Calculated properties

## Ir-Au compound Ir2Au (space group Fd-3m)
PBEsol+SOC results
density of states within about 0.2 eV of the Fermi level: 1.516 states/eV per atom
largest spin moment on one atom: 0.005 μB

## BaSrAlTaO6 (space group F-43m)
PET-OMat-S (machine-learned potential) results
bulk modulus: 164 GPa

## Ta-Nb-Pt compound Ta3Nb5Pt2 (space group Amm2)
SCAN+rVV10 results
density of states within about 0.2 eV of the Fermi level: 0.994 states/eV per atom

## sodium tin sulfide (NaSnS2) (space group R-3m)
DFT (PBEsol) results
resistivity times mean free path, ρλ (in the basal plane): 16.09 10⁻¹⁶ Ω m²
resistivity times mean free path, ρλ (along c): 38.27 10⁻¹⁶ Ω m²